Simulation summary

- PrMn$_{2}$SiGe (space group Cmcm): MACE-MPA-0 (machine-learned potential) ΔE$_{f}$ -0.54 eV/atom
- Y$_{2}$LuAlO (space group P4/mmm): HSE06 ΔE$_{f}$ -1.39 eV/atom
- ZrTa$_{2}$Ru$_{6}$In$_{3}$ (space group Cmmm): AM05 (remark: doubtful: it includes the strain energy of another functional's geometry) ΔE$_{f}$ -0.33 eV/atom
- LiMgInO$_{3}$ (space group Imm2): GGA-PBEsol ΔE$_{f}$ -2.12 eV/atom